Zn5S2Se2Te [I-4m2]; PET-OMat-S (machine-learned potential) (remark: without LO-TO splitting); highest Γ-point phonon frequency: 289 cm^-1
SrEuAu2P2 [Imm2]; r2SCAN; enthalpy of formation: -1.1 eV atom⁻¹